Simulation summary

Formula; Symmetry; Theory; Result
Ag2InSbS4; Pmn2_1; r2SCAN+rVV10; "main component Vzz of the EFG tensor at Sb -17.1 ×10²¹ V/m²; antimony electric field gradient (EFG) asymmetry parameter 0.23; modulus of the antimony nuclear quadrupole coupling e²Qq/h 225 MHz; highest NQR transition frequency for Sb 66.7 MHz"
La2Mg3Zn2; C2/m; r²SCAN; "wavelength of the reflectance dip 740 nm; reflectance at the local minimum of the reflection spectrum 62 %"
NbI2F2; Immm; r2SCAN+rVV10; "density of states effective mass for electrons 5.8 m_0; effective density of states at the conduction band edge at 300 K 3.5e+20 cm⁻³; splitting between the lowest and second-lowest conduction bands 0.15 eV; mh* 2.9 m_0; mdh* 7.0 m_0; valence band effective density of states Nv at 300 K 4.7e+20 cm⁻³"
KCuTiBr6; C2; r2SCAN+rVV10; "Cu–Br nearest-neighbor distance 2.40 Å; Ti–Br nearest-neighbor distance 2.45 Å; K–Br nearest-neighbor distance 3.18 Å"